Simulation summary

compound, system, method, remark, C_Q (e²qQ/h) of ¹⁷O [MHz]
low-density amorphous InGaZnO₄ (5.53 g/cm³), "O atom (bonded to 1 In, 1 Ga and 2 Zn; 3.44 Å from the defect) at an O vacancy holding two H (charge +2; as one H on metal and a hydroxyl; the missing O was bonded to 4 In; nearest metals In at 2.3 Å, In at 2.3 Å, In at 2.3 Å, In at 2.6 Å and Ga at 3.6 Å)", LAK on r²SCAN geometries, such values missed their lab check; a learned potential made the glass, 2.66